Calculations on a cluster of 5 Mg atoms on a MoTe₂ monolayer (most stable structure that is 3D or stands on the surface) with r2SCAN+rVV10 yield a shortest Mg-Mg distance within the cluster of 2.91 Å, a shortest distance to a surface Te atom of 2.91 Å, a net Bader charge on the cluster of 2.45 e, a net Hirshfeld spin moment on the cluster of 0.7 μB and an adhesion energy against the free cluster frozen in this shape (positive if bound) of 1.98 eV.